Hf2Zr2SSe7 in P3m1, trigonal, (0001)-plane biaxial strain: +1.5% by rev-vdW-DF2 => average volume per atom 25.2 Å³ per atom